## non-crystalline In-Zn oxide of metal composition In:Zn = 5:1, In atom (bonded to 5 O at 2.08 to 2.24 Å), sample 6, generated by quenching, no defect introduced
HSE06 on r2SCAN geometries results
remark: such values missed their lab check, which had only other elements; a learned potential made the glass
quadrupole coupling constant C_Q of ¹¹⁵In: 271 MHz

## non-crystalline In-Ga oxide of metal composition In:Ga = 1:2, In atom (neighbours O at 2.05, 2.06, 2.10, 2.18 and 2.27 Å; nearest metal Ga at 3.25 Å; 2.58 Å from the defect) at interstitial H (charge +1; as a hydroxyl; nearest metals Ga at 2.4 Å, In at 2.6 Å, Ga at 3.1 Å, Ga at 3.2 Å and In at 3.2 Å)
HSE06 on r2SCAN geometries results
remark: such values missed their lab check, which had only other elements; a learned potential made the glass; includes a lasting rearrangement of the glass
quadrupole coupling constant C_Q of ¹¹⁵In: 229 MHz
asymmetry η<sub>Q</sub> of the quadrupole coupling tensor: 0.41

## amorphous In-Ga-Zn oxide (In:Ga:Zn = 5:1:6), In atom (with a share of the trapped electrons; neighbours O at 2.09, 2.25 and 2.32 Å; H at 2.21 Å; nearest metal In at 2.88 Å; 1.92 Å from the defect) at an O vacancy with one H 2.5 Å away (charge -1; as H on metal; the missing O was bonded to 3 In; the metals nearest to the vacant site are In at 1.9 Å, In at 2.2 Å, In at 2.4 Å, In at 2.5 Å and Ga at 3.6 Å)
r²SCAN results
remark: such values missed their lab check, which had only other elements; a learned potential made the glass; it may ionize in a larger cell; metals trap two of the electrons, and in HSE06 such forms are almost never as stable as charge +1; includes a lasting rearrangement of the glass
quadrupole coupling constant C_Q of ¹¹⁵In: -372 MHz
asymmetry η<sub>Q</sub> of the quadrupole coupling tensor: 0.52

## amorphous In-Ga-Zn oxide (In:Ga:Zn = 3:1:1), In atom (bonded to 6 O; 3.04 Å from the defect) at interstitial H (charge +1; as a hydroxyl; nearest metals Ga at 2.4 Å, In at 2.6 Å, In at 2.7 Å, Zn at 2.8 Å and In at 3.0 Å)
HSE06 on r2SCAN geometries results
remark: such values missed their lab check, which had only other elements; a learned potential made the glass
quadrupole coupling constant C_Q of ¹¹⁵In: 182 MHz

## non-crystalline In-Ga oxide of metal composition In:Ga = 2:1, In atom (neighbours O at 2.07, 2.11, 2.30, 2.30 and 2.55 Å; H at 1.76 Å; nearest metal In at 3.03 Å; 1.76 Å from the defect) at an O vacancy holding one H (charge -1; as H on metal; the missing O was bonded to 2 In and 1 Ga; nearest metals In at 1.6 Å, Ga at 1.8 Å, In at 2.2 Å, In at 3.5 Å and In at 3.5 Å)
HSE06 on r2SCAN geometries results
remark: such values missed their lab check, which had only other elements; a learned potential made the glass; it may ionize in a larger cell; metals trap two of the electrons, and in HSE06 such forms are almost never as stable as charge +1
quadrupole coupling constant C_Q of ¹¹⁵In: -459 MHz
asymmetry η<sub>Q</sub> of the quadrupole coupling tensor: 0.67

## amorphous indium gallium zinc oxide with an atomic ratio of In:Ga:Zn = 2:3:1, In atom (bonded to 6 O; to 5 O without the defect; 3.54 Å from the defect) at an O vacancy (charge 0; the missing O was bonded to 2 In, 1 Ga and 1 Zn; nearest metals Zn at 1.6 Å, Ga at 1.7 Å, In at 2.4 Å, In at 2.6 Å and In at 3.5 Å)
LAK on r2SCAN geometries results
remark: such values missed their lab check, which had only other elements; a learned potential made the glass; the sign means little, as η is near 1
quadrupole coupling constant C_Q of ¹¹⁵In: 255 MHz

## amorphous In-Zn oxide (In:Zn = 2:1), In atom (bonded to 5 O and 1 H; to 5 O without the defect; 2.15 Å from the defect) at two interstitial H from a split H2 (charge 0; as one H on metal and a hydroxyl; the metals nearest to either H are Zn at 1.7 Å, In at 2.1 Å, In at 2.6 Å, In at 2.8 Å and In at 2.9 Å)
HSE06 on r2SCAN geometries results
remark: such values missed their lab check, which had only other elements; a learned potential made the glass
quadrupole coupling constant C_Q of ¹¹⁵In: 162 MHz

## amorphous indium gallium zinc oxide with an atomic ratio of In:Ga:Zn = 4:1:1, In atom (with a share of the trapped electrons; neighbours O at 2.08, 2.09, 2.15 and 2.22 Å; nearest metal In at 3.08 Å; 2.03 Å from the defect) at an O vacancy (charge 0; the missing O was bonded to 4 In; nearest metals In at 1.8 Å, In at 2.0 Å, In at 2.4 Å, In at 2.7 Å and In at 3.6 Å)
r²SCAN results
remark: such values missed their lab check, which had only other elements; a learned potential made the glass; it may ionize in a larger cell
quadrupole coupling constant C_Q of ¹¹⁵In: 291 MHz
asymmetry η<sub>Q</sub> of the quadrupole coupling tensor: 0.35

## amorphous In<sub>2</sub>O<sub>3</sub>, In atom (bonded to 5 O; to 6 O without the defect; 3.90 Å from the defect) at interstitial H (charge -1; as a hydroxyl; nearest metals In at 2.6 Å, In at 2.7 Å, In at 2.7 Å, In at 2.8 Å and In at 2.9 Å)
HSE06 on r2SCAN geometries results
remark: such values missed their lab check, which had only other elements; a learned potential made the glass; it may ionize in a larger cell; metals trap two of the electrons, and in HSE06 such forms are almost never as stable as charge +1; includes a lasting rearrangement of the glass
quadrupole coupling constant C_Q of ¹¹⁵In: 179 MHz

## amorphous indium gallium zinc oxide with an atomic ratio of In:Ga:Zn = 4:2:3, In atom (bonded to 5 O; to 6 O without the defect; 2.58 Å from the defect) at an O vacancy holding one H (charge -1; as H on metal; the missing O was bonded to 1 In, 1 Ga and 2 Zn; nearest metals Zn at 1.6 Å, Ga at 1.7 Å, Zn at 2.0 Å, In at 2.6 Å and Zn at 3.2 Å)
LAK on r2SCAN geometries results
remark: such values missed their lab check, which had only other elements; a learned potential made the glass; it may ionize in a larger cell; metals trap two of the electrons, and in HSE06 such forms are almost never as stable as charge +1; the sign means little, as η is near 1
quadrupole coupling constant C_Q of ¹¹⁵In: -203 MHz

## non-crystalline In-Zn oxide of metal composition In:Zn = 1:2, In atom (neighbours O at 2.08, 2.10, 2.12, 2.14 and 2.35 Å; nearest metal Zn at 3.00 Å; 2.36 Å from the defect) at an O vacancy (charge +2; the missing O was bonded to 2 In and 2 Zn; nearest metals In at 2.4 Å, Zn at 2.5 Å, Zn at 2.7 Å, In at 2.8 Å and Zn at 2.9 Å)
r²SCAN results
remark: such values missed their lab check, which had only other elements; a learned potential made the glass; includes a lasting rearrangement of the glass
quadrupole coupling constant C_Q of ¹¹⁵In: 147 MHz
asymmetry η<sub>Q</sub> of the quadrupole coupling tensor: 0.78

## non-crystalline In-Ga oxide of metal composition In:Ga = 1:1, In atom (bonded to 5 O; to 6 O without the defect; 3.85 Å from the defect) at an O vacancy (charge +2; the missing O was bonded to 3 In and 1 Ga; nearest metals In at 2.3 Å, Ga at 2.4 Å, In at 2.6 Å, In at 2.8 Å and In at 3.8 Å)
HSE06 on r2SCAN geometries results
remark: such values missed their lab check, which had only other elements; a learned potential made the glass
quadrupole coupling constant C_Q of ¹¹⁵In: 374 MHz

## amorphous In-Ga oxide (In:Ga = 3:1), In atom (bonded to 6 O at 2.09 to 2.23 Å), defect-free, quenched sample 5
HSE06 on r2SCAN geometries results
remark: such values missed their lab check, which had only other elements; a learned potential made the glass
quadrupole coupling constant C_Q of ¹¹⁵In: 165 MHz

## amorphous indium gallium zinc oxide with an atomic ratio of In:Ga:Zn = 3:2:1, In atom (bonded to 6 O at 2.09 to 2.28 Å), sample 3, generated by quenching, no defect introduced
HSE06 on r2SCAN geometries results
remark: such values missed their lab check, which had only other elements; a learned potential made the glass; the sign means little, as η is near 1
quadrupole coupling constant C_Q of ¹¹⁵In: 102 MHz

## amorphous indium gallium zinc oxide with an atomic ratio of In:Ga:Zn = 5:1:3, In atom (bonded to 6 O; 3.49 Å from the defect) at an O vacancy (charge 0; the missing O was bonded to 1 In, 1 Ga and 1 Zn; nearest metals Ga at 1.4 Å, Zn at 1.6 Å, In at 2.1 Å, Zn at 3.3 Å and Zn at 3.4 Å)
HSE06 on r2SCAN geometries results
remark: such values missed their lab check, which had only other elements; a learned potential made the glass
quadrupole coupling constant C_Q of ¹¹⁵In: 129 MHz

## amorphous indium gallium zinc oxide with an atomic ratio of In:Ga:Zn = 2:1:3, In atom (bonded to 5 O at 2.05 to 2.20 Å), sample 6, generated by quenching, no defect introduced
r²SCAN results
remark: such values missed their lab check, which had only other elements; a learned potential made the glass
quadrupole coupling constant C_Q of ¹¹⁵In: 207 MHz
asymmetry η<sub>Q</sub> of the quadrupole coupling tensor: 0.41

## amorphous indium gallium zinc oxide with an atomic ratio of In:Ga:Zn = 2:1:2, In atom (bonded to 6 O; to 5 O without the defect; 2.72 Å from the defect) at an O vacancy (charge 0; the missing O was bonded to 2 In and 1 Zn; nearest metals In at 1.9 Å, Zn at 2.3 Å, Zn at 2.6 Å, In at 2.7 Å and Zn at 3.2 Å)
r²SCAN results
remark: such values missed their lab check, which had only other elements; a learned potential made the glass; it may ionize in a larger cell
quadrupole coupling constant C_Q of ¹¹⁵In: 301 MHz
asymmetry η<sub>Q</sub> of the quadrupole coupling tensor: 0.50

## amorphous InGaZnO4 (cooled at 3 K/ps), In atom (bonded to 5 O; 3.82 Å from the defect) at an O vacancy (charge 0; the missing O was bonded to 2 In and 2 Zn; nearest metals In at 1.9 Å, In at 1.9 Å, Zn at 2.2 Å, Zn at 2.3 Å and Ga at 3.4 Å)
HSE06 on r2SCAN geometries results
remark: such values missed their lab check, which had only other elements; a learned potential made the glass
quadrupole coupling constant C_Q of ¹¹⁵In: -268 MHz

## amorphous indium gallium zinc oxide with an atomic ratio of In:Ga:Zn = 3:1:2, In atom (bonded to 6 O; 3.86 Å from the defect) at an O vacancy holding one H (charge +1; as H on metal; the missing O was bonded to 1 In and 2 Zn; nearest metals Zn at 1.9 Å, Zn at 2.0 Å, In at 2.1 Å, In at 3.3 Å and Ga at 3.4 Å)
HSE06 on r2SCAN geometries results
remark: such values missed their lab check, which had only other elements; a learned potential made the glass
quadrupole coupling constant C_Q of ¹¹⁵In: -228 MHz

## amorphous In-Ga-Zn oxide (In:Ga:Zn = 10:1:1), In atom (bonded to 5 O; 3.03 Å from the defect) at an O vacancy with one H 2.5 Å away (charge -1; as H on metal; the missing O was bonded to 3 In and 1 Ga; the metals nearest to the vacant site are Ga at 1.6 Å, In at 2.1 Å, In at 2.2 Å, In at 2.4 Å and In at 3.6 Å)
LAK on r2SCAN geometries results
remark: such values missed their lab check, which had only other elements; a learned potential made the glass; the structure isn't a minimum in HSE06; metals trap two of the electrons, and in HSE06 such forms are almost never as stable as charge +1
quadrupole coupling constant C_Q of ¹¹⁵In: -200 MHz